First-principles data

perovskite CaZrO3, (111) film at -2% biaxial strain, space group P21/c | r2SCAN+rVV10 (remark: not checked against measurements) | average length of the bonds to calcium: 2.418 Å | d_min of Ca bonds: 2.294 Å | Ca-site ECoN: 6.3 | max. Ca displacement from ideal site: 0.32 Å | average length of the bonds to zirconium: 2.088 Å | d_min of Zr bonds: 2.078 Å
Ca2ZrO4 in the Ruddlesden-Popper structure, stress-free, space group Pbca | r2SCAN+rVV10 (remark: not checked against measurements) | average length of the bonds to calcium: 2.352 Å | d_min of Ca bonds: 2.244 Å | Ca-site ECoN: 5.2 | max. Ca displacement from ideal site: 0.37 Å | average length of the bonds to zirconium: 2.104 Å | d_min of Zr bonds: 2.084 Å
CaHfO3 in its perovskite form, (001) layer biaxially strained by +2%, P21/m space group | r2SCAN+rVV10 (remark: not checked against measurements) | average length of the bonds to calcium: 2.474 Å | d_min of Ca bonds: 2.346 Å | Ca-site ECoN: 6.4 | max. Ca displacement from ideal site: 0.29 Å | average length of the bonds to hafnium: 2.093 Å | d_min of Hf bonds: 2.061 Å
CaTiO3 in its perovskite form, (110) layer biaxially strained by 0%, P-1 space group | r2SCAN+rVV10 (remark: not checked against measurements) | average length of the bonds to calcium: 2.464 Å | d_min of Ca bonds: 2.333 Å | Ca-site ECoN: 7.7 | max. Ca displacement from ideal site: 0.22 Å | average length of the bonds to titanium: 1.953 Å | d_min of Ti bonds: 1.947 Å